DFT results

## In₃Se₄ [R3̄m, #166], indium-site titanium (TiIn) (3-fold site), sublattice concentration 1/12
rVV10 results
density of states within about 0.4 eV of the Fermi level: 0.294 states/eV per atom

## PtTeY₂ (112̄0) [R3m, #160], film 8.3 angstroms in thickness
MVS results
density of states within about 0.2 eV of the Fermi level: 0.326 states/eV per atom

## BaRuIn3 [R-3m], Pt substituting for Ru, 1 in 7
PBEsol results
substitution energy: -0.80 eV

## AsSb₂Sn₃ [I4/mmm, #139], neutral tin-on-arsenic antisite (SnAs), 30-site supercell
HSE03 results
density of states within about 0.4 eV of the Fermi level: 0.409 states/eV per atom

## Hf₂PtV₃ [R3̄m, #166], neutral platinum-on-vanadium antisite (Pt_{V}), 24-site supercell
TM results
remark: doubtful: the cell isn't fully relaxed
density of states within about 0.4 eV of the Fermi level: 0.903 states/eV per atom

## rock-salt AmP (110), film 11.9 angstroms in thickness
HSE06 results
density of states within about 0.2 eV of the Fermi level: 0.259 states/eV per atom
spin polarisation near the Fermi level: 99.92 %
largest spin moment on one atom: 5.950 μB

## Cu₂Te [C2/m, #12], tellurium-site sulfur (STe), sublattice concentration 1/8
r²SCAN+SOC results
density of states within about 0.4 eV of the Fermi level: 0.216 states/eV per atom

## Al₄As₃GaP₂ (112̄0) [R3m, #160], film 7.9 angstroms in thickness
HSE06 results
mean distance to the nearest neighbour: 2.383 Å
distance between the film's outermost nuclei: 6.557 Å
shortest distance between two atoms: 2.317 Å

## Cu₄NbNi₈Ta₃ [Fmm2, #42]
r2SCAN results
formation energy: -0.19 eV/atom

## FeIr₄Zn (110) [P4/mmm, #123], film 7.6 angstroms in thickness
PBEsol+DMFT results
remark: not the ground state
largest lasting moment of a d shell in the paramagnet: 2.202 μB
largest instantaneous moment of a d shell: 2.601 μB

## Ca₆GaZn₅ (010) [Cmmm, #65], film 15.3 angstroms in thickness
r²SCAN+SOC results
remark: doubtful: it includes the strain energy of another functional's geometry
surface energy: 0.73 J/m2

## AlIn₄P₄Sb (100) [I4̄m2, #119], film 6.3 angstroms in thickness
HSE06 results
remark: doubtful: it includes the strain energy of another functional's geometry
surface energy: 0.68 J/m2